hexagonal NaIrS2 (P63/mmc, hexagonal) was studied in GGA-PBEsol (remark: doubtful), where its mean electronic relative permittivity equals 10.19 and its long-wavelength refractive index (mean over directions) equals 3.192.
orthorhombic Fr4CuBr3 (Cmmm, orthorhombic) was studied in GGA-PBEsol, where its mean electronic relative permittivity equals 3.262 and its long-wavelength refractive index (mean over directions) equals 1.806.
Within GGA-PBEsol, tetragonal CsRbInGaO4 (I-4, tetragonal) is found to have a mean electronic relative permittivity of 3.668, a long-wavelength refractive index (mean over directions) of 1.915 and a birefringence (extraordinary less ordinary index) of -0.034.
Within GGA-PBEsol, monoclinic K2TlIn3Br6 (C2, monoclinic) is found to have a mean electronic relative permittivity of 4.825 and a long-wavelength refractive index (mean over directions) of 2.197.
tetragonal zinc aluminum selenide (ZnAl2Se4) (P-42m, tetragonal) was studied in r²SCAN+D3(BJ), where its mean electronic relative permittivity equals 5.690, its long-wavelength refractive index (mean over directions) equals 2.385 and its birefringence (extraordinary less ordinary index) equals 0.003.
orthorhombic BiSbIn2O6 (Pmn21, orthorhombic) was studied in HLE16, where its mean electronic relative permittivity equals 4.955 and its long-wavelength refractive index (mean over directions) equals 2.226.
monoclinic TlHfS2Cl (P21/m, monoclinic) was studied in GGA-PBEsol (remark: doubtful), where its mean electronic relative permittivity equals 7.140 and its long-wavelength refractive index (mean over directions) equals 2.672.
Within GGA-PBEsol, tetragonal CsNaPdH2 (I4mm, tetragonal) (+1.5% biaxial strain in the (001) plane) (remark: doubtful) is found to have a mean electronic relative permittivity of 7.876 and a long-wavelength refractive index (mean over directions) of 2.807.
tetragonal B2PAs (P-4m2, tetragonal) (at 12 GPa) was studied in DFT-LDA (remark: doubtful), where its mean electronic relative permittivity equals 9.437 and its long-wavelength refractive index (mean over directions) equals 3.072.
Y4Te3Se3S (C2) was studied in GGA-PBEsol, where its mean electronic relative permittivity equals 9.261 and its long-wavelength refractive index (mean over directions) equals 3.043.
Within GGA-PBEsol, tetragonal CaZnSSe (P-4m2, tetragonal) is found to have a mean electronic relative permittivity of 5.325, a long-wavelength refractive index (mean over directions) of 2.308 and a birefringence (extraordinary less ordinary index) of -0.037.
Within GGA-PBEsol, trigonal Cd3Zn3S4Se2 (P3m1, trigonal) (remark: doubtful) is found to have a mean electronic relative permittivity of 6.594, a mean lattice thermal conductivity at 300 K of 7.857 W/(m K), a lattice thermal conductivity across the c axis at 300 K of 8.690 W/(m K), a lattice thermal conductivity along the c axis at 300 K of 6.192 W/(m K), a mean lattice thermal conductivity at 300 K with a single isotope of each element of 8.128 W/(m K) and a long-wavelength refractive index (mean over directions) of 2.568.
monoclinic K2PtSeS (C2/c, monoclinic) was studied in r²SCAN, where its mean electronic relative permittivity equals 5.221 and its long-wavelength refractive index (mean over directions) equals 2.285.
monoclinic Cs2RbKCl2F2 (P2/m, monoclinic) was studied in GGA-PBEsol, where its mean electronic relative permittivity equals 2.319 and its long-wavelength refractive index (mean over directions) equals 1.523.
Within GGA-PBEsol, tetragonal Cs3Ag2Cl2Br3 (I4/mmm, tetragonal) is found to have a mean electronic relative permittivity of 3.236, a long-wavelength refractive index (mean over directions) of 1.799 and a birefringence (extraordinary less ordinary index) of -0.048.
orthorhombic MgGeAsP (I212121, orthorhombic) was studied in GGA-PBEsol (remark: doubtful), where its mean electronic relative permittivity equals 10.84 and its long-wavelength refractive index (mean over directions) equals 3.292.
Within r²SCAN, orthorhombic calcium trisulfide (CaS3) (Aea2, orthorhombic) (remark: doubtful) is found to have a mean electronic relative permittivity of 5.508 and a long-wavelength refractive index (mean over directions) of 2.347.
tetragonal Na2InGaSe4 (I-42m, tetragonal) was studied in GGA-PBEsol (remark: doubtful), where its mean electronic relative permittivity equals 5.594 and its long-wavelength refractive index (mean over directions) equals 2.365.
Within r²SCAN, monoclinic Hf2ZrSe6 (Cm, monoclinic) (remark: doubtful) is found to have a mean electronic relative permittivity of 11.03 and a long-wavelength refractive index (mean over directions) of 3.322.
Cs2KYNb2O8 (P3m1) was studied in r²SCAN, where its mean electronic relative permittivity equals 3.122, its long-wavelength refractive index (mean over directions) equals 1.767 and its birefringence (extraordinary less ordinary index) equals 0.003.
chalcopyrite silver aluminium selenide (+2% uniaxial strain along [100], other dimensions held) was studied in GGA-PBEsol (remark: doubtful), where its mean electronic relative permittivity equals 7.396 and its long-wavelength refractive index (mean over directions) equals 2.720. In experiments on unstrained AgAlSe2 (chalcopyrite, I-42d), the refractive index is 2.47.
Within GGA-PBEsol, CdHgBe4S6 (P3m1) (remark: doubtful) is found to have a mean electronic relative permittivity of 6.630 and a long-wavelength refractive index (mean over directions) of 2.575.
hexagonal NaNbTe2 (P-6m2, hexagonal) was studied in GGA-PBEsol (remark: doubtful), where its mean electronic relative permittivity equals 14.37, its mean lattice thermal conductivity at 300 K equals 3.956 W/(m K), its lattice thermal conductivity across the c axis at 300 K equals 5.043 W/(m K), its lattice thermal conductivity along the c axis at 300 K equals 1.782 W/(m K), its mean lattice thermal conductivity at 300 K with a single isotope of each element equals 4.012 W/(m K) and its long-wavelength refractive index (mean over directions) equals 3.791.
GaGeIO6 (P312) was studied in r²SCAN, where its mean electronic relative permittivity equals 5.034 and its long-wavelength refractive index (mean over directions) equals 2.244.
Within GGA-PBEsol, orthorhombic Na2InI3 (Immm, orthorhombic) (remark: doubtful: it relaxed to a cell whose proportions differ from the given one's by over 8%) is found to have a mean electronic relative permittivity of 4.910 and a long-wavelength refractive index (mean over directions) of 2.216.
orthorhombic ZnHOF (Pmn21, orthorhombic) was studied in DFT-LDA, where its mean electronic relative permittivity equals 3.042 and its long-wavelength refractive index (mean over directions) equals 1.744.
rhombohedral K2BaMo2O8 (R-3m, rhombohedral) was studied in r²SCAN+D3(BJ)-ATM, where its mean electronic relative permittivity equals 2.940, its long-wavelength refractive index (mean over directions) equals 1.715 and its birefringence (extraordinary less ordinary index) equals -0.053.
Within N12, GaPS2Se2 (C2) (on the lattice of InPS2Se2) is found to have a mean electronic relative permittivity of 5.603 and a long-wavelength refractive index (mean over directions) of 2.367.
Within AK13, monoclinic CaMg2Ga2N4 (Cm, monoclinic) (on the lattice of CaMg2Al2N4) is found to have a mean electronic relative permittivity of 5.054 and a long-wavelength refractive index (mean over directions) of 2.248.
Within GGA-PBEsol, rhombohedral Y3AlSb4 (R3m, rhombohedral) (remark: doubtful) is found to have a mean electronic relative permittivity of 9.801 and a long-wavelength refractive index (mean over directions) of 3.131.
triclinic Ag2Hg2P2Se7S (P1, triclinic) was studied in GGA-PBEsol (remark: doubtful), where its mean electronic relative permittivity equals 10.51 and its long-wavelength refractive index (mean over directions) equals 3.241.
Within GGA-PBEsol, Ti2Pt2GeSi (R3m) (-2% biaxial strain in the (0001) plane) (remark: doubtful) is found to have a mean electronic relative permittivity of 18.42 and a long-wavelength refractive index (mean over directions) of 4.292.